Calculated properties

transition-state theory on rev-vdW-DF2//r²SCAN+rVV10 run on OH-terminated amorphous SiO2 (4.1 OH nm⁻²), reaction O-[C3H9Si]* + HfCp2Cl2 → O-Hf(C5H5)2Cl* + [C3H9Si]Cl (HfCp2Cl2 = dichlorobis(cyclopentadienyl)hafnium) at a full inhibitor layer of (dimethylamino)trimethylsilane (bound by SiMe3(NMe2) + H* → SiC3H9* + C2H7N; 2.8 per nm²), less one molecule per cell,, 1.45 nm² cell, gas at 10 Pa (remark: not checked against measurements; a higher saddle may lie on the way; one patch of a glass that a learned potential made; the slab has a lower form; with estimated vibrations) finished: log10 of the net rate per site in s⁻¹, ignoring competing reactions (150 °C) = -31.0, log10 of the net rate per site in s⁻¹, ignoring competing reactions (250 °C) = -25.5, log10 of the net rate per site in s⁻¹, ignoring competing reactions (350 °C) = -21.7